Computed values

With r2SCAN, we obtain for In₈S₇Se₁₅W₇ (R3) a mass per unit volume of 6.15 g cm⁻³, a formation energy with respect to competing phases of 22 meV/atom and an atomization energy per atom of 4.31 eV per atom.

Calculations on Cs₂F₂O₁₁Sr₃Ti₄ (I4/mmm) with r2SCAN+rVV10 yield a formation energy of -3.38 eV per atom.

Calculations on the (010) surface of BeMnO₅Sr₂ (Imma) with r2SCAN yield an ionisation energy of 5.23 eV.

Calculations on the (112̄0) surface of Ba₄CuSi₁₉Zn₃ (R3c) with r2SCAN yield a work function φ of 3.79 eV.